Simulation summary

Compound & Theory & Remark & Segregation energy relative to the same defect in bulk IrAl (negative = favourable) [eV] \\
\hline
diffusion of the interstitial N along the Σ3 (111)[1-10] symmetric tilt grain boundary in CsCl-type IrAl & RPBE & not checked against measurements & -2.22 \\